DFT results

| compound | space group | case | theory | theoretical energy band gap [eV] |
|---|---|---|---|---|
| monoclinic C6N6S3 | #4 | - | DD-r2SCANH | 2.8 |
| orthorhombic Au5Mo3 | #65 | at 6 GPa | PBEsol | 0.0 |